When CoCu2Al4 [C2/m, #12] is calculated with hybrid DFT (HSE06) (remark: doubtful: it includes the strain energy of another functional's geometry), the formation energy is -0.01 eV/atom.
We ran GLLB-SC on MgCd3SeSTe2 [Cm, #8] and found that its electron effective mass is 0.14 m_e.
When a two-dimensional (2D) nanosheet of Sn2O3 [R-3, #148] (2 ML) is calculated with hybrid DFT (HSE06), the calculated smallest direct gap is 3.715 eV and the hole mass (harmonic mean over directions) is 2.535 m_e.
We ran rVV10 on Cu on the Rh site (next to 1 P) in Rh2Ni2AsP [P4mm, #99] (1 in every 8 substituted) and found that its density of states within about 0.4 eV of the Fermi level is 0.436 states/eV per atom.
When GaAlBAs3 [Cm, #8] is calculated with HSE12s, the calculated widest gap near the Fermi level is 1.299 eV and the calculated gap between filled and empty levels is 1.299 eV.
When neutral Zn on the Cd site in CdZn3S3Se [Amm2, #38] (supercell size: 32 atoms, reference: pure elements) is calculated with DFT (r2SCAN), the formation energy is -0.56 eV.
We ran hybrid DFT (HSE06) on LaAuO (11-20) [R-3m, #166] (thickness t = 8.1 Å) and found that its calculated band gap is 1.31 eV.
We ran DFT (LDA) on a neutral vacancy on the Sb sublattice (site 1 of 4) in In5AsSb4 [Cm, #8] (supercell size: 30 atoms, reference: pure elements) (remark: doubtful: it includes the strain energy of another functional's geometry) and found that its formation energy is 2.65 eV.
When O on the F site in SrMoF6 [Fm-3m, #225] (1 in every 24 substituted) is calculated with DFT (r2SCAN) (remark: doubtful: the cells may differ in a second way, such as a distortion that only some of them made, so their differences needn't come from the stated change), the substitution energy is -0.18 eV.
When NaAg3Te4O14 [C2/m] is calculated with DFT-PBEsol, the volume is 12.8 Å³/atom.
When a film with its surfaces parallel to the (001) planes of TiNiAl2 (approximately 12 Å thick, indexed in the ordered unit cell, with Ge on the outermost Al sites) is calculated with DFT (r2SCAN), the work function is 4.84 eV.
We ran AM05 on Ba3CaMg4P4H4 [I4mm, #107] and found that its calculated band gap is 1.40 eV.
We ran DFT-PBEsol on MgZnCdHgTe4 [I-4, #82] and found that its calculated band gap is 0.73 eV.
We ran hybrid DFT (HSE06) on a neutral vacancy on the Se sublattice (site 5 of 6) in Na2In2GeSe6 [Cc, #9] (supercell size: 44 atoms, reference: pure elements) and found that its formation energy is 2.29 eV.
We ran DFT-PBEsol on a neutral Au self-interstitial in MgAu6In [P-6m2, #187] (calculated in a cell of 24 atoms) and found that its density of states within about 0.4 eV of the Fermi level is 0.289 states/eV per atom.
We ran hybrid DFT (HSE06) on Ta on the Nb site (site 2 of 2) in Nb2MoSe4Te2 [P3m1, #156] (dopant: Ta, 25%) and found that its largest spin moment on one atom is 0.733 μB.
When AgTaN2 [I-42d, #122] is calculated with DFT-PBEsol, the electron effective mass is 0.40 m_e.
We ran DFT (r2SCAN) on Ag2HgGeSe2Te2 (1 1 0) [Fmm2, #42] (thickness t = 12.3 Å) (remark: doubtful: the cells may differ in a second way, such as a distortion that only some of them made, so their differences needn't come from the stated change) and found that its ionization potential is 5.72 eV.
We ran HISS on Li2HfCl6 [R-3, #148] (remark: doubtful) and found that its electron effective mass is 2.60 m_e.
When neutral interstitial He in sodalite-type Cd4Al6O12S (supercell size: 46 atoms, reference: pure elements) is calculated with hybrid DFT (HSE06) (remark: doubtful: it includes the strain energy of another functional's geometry), the formation energy is 0.40 eV.
We ran PET-MAD-S 1.6 (machine-learned potential) on In on the Zn site in Mg4Au2Zn [R-3m, #166] (1 in every 7 substituted) and found that its substitution energy is 0.07 eV.
When a neutral N interstitial in Y4GaN3 [P63/mmc] (48-atom cell, from the pure elements) is calculated with DFT-PBEsol, the formation energy is -0.29 eV.
When Ga3AlAs2Sb2 [Pm, #6] is calculated with r2SCAN+SOC, the calculated gap between filled and empty levels is 0.000 eV.
We ran HSEsol on In2AlNAs2 (11-20) [P3m1, #156] (thickness t = 3.9 Å) (remark: doubtful: it includes the strain energy of another functional's geometry) and found that its surface energy is 0.45 J/m2.
We ran DFT (r2SCAN) on Sn2Ge2Si3C [Pm] and found that its density of states within about 0.4 eV of the Fermi level is 0.099 states/eV per atom and its energy of mixing from Ge4Si3C and Sn4Si3C in the R3m structure is 27.09 meV/atom.
When Ba2CoVO6 [Fm-3m] is calculated with WC (remark: doubtful: the run may have ended in a false, metastable or unconverged electronic or spin state), the formation energy is -2.27 eV/atom.
When LuFe2Si2 (1 0 0) [I4/mmm, #139] (thickness t = 5.8 Å) is calculated with DFT-PBEsol, the surface energy is 2.66 J/m2.
When a neutral vacancy on the Pb sublattice in Rb2PbTe2 [Ibam, #72] (calculated in a cell of 30 atoms) is calculated with SCAN+rVV10, the net spin moment of the cell is 1.999 μB and the largest spin moment on one atom is 0.121 μB.
When InHfZr4N4 [Cm, #8] is calculated with PET-MAD-S 1.6 (machine-learned potential), the volume is 14.9 Å³/atom.
When a film with its surfaces parallel to the (110) planes of MoRu3Si2 (approximately 8 Å thick, indexed in the unit cell of the ordered structure) is calculated with DFT-PBEsol, the density of states within about 0.2 eV of the Fermi level is 0.558 states/eV per atom.
When Sb substituting for Bi in GdBiO4 [C2/c] (1 in 4) is calculated with DD-r2SCANH (remark: doubtful), the calculated widest gap near the Fermi level is 2.382 eV.
When NiCuSn2 [P-3m1, #164] is calculated with OFR2, the density of states within about 0.2 eV of the Fermi level is 0.402 states/eV per atom and the mean Fermi velocity is 8.402 10⁵ m/s.